Simulation summary

crystal, space group, system, method, result
monoclinic C2PSi5, Cm, closely spaced impurity pair, DFT-PBE, N(E) within ~0.4 eV of EF 0.200 states/eV per atom; pairwise interaction energy ΔE_int (positive = repulsive) -0.880 eV
orthorhombic FeSTe, Pmn21, "(100) facet, t_film = 9.0 Å", PET-OMat-S (machine-learned potential), surface energy 0.78 J/m2